sp²-bonded amorphous BN, reaction B-N + HCl → B-Cl + H-N of one molecule with one B-N bond, at one 1.51 Å bond picked for a low product, with the attacked B bonded to 3 N, and the leaving N to 3 B at angles of 105° and 135° to the bond, before the molecule comes
functional: r²SCAN+rVV10
remark: the glass is a bond-switching model
Bader atomic charge Q of the attacked boron centre: 2.28 e
net atomic charge of the leaving N from Bader analysis: -2.23 e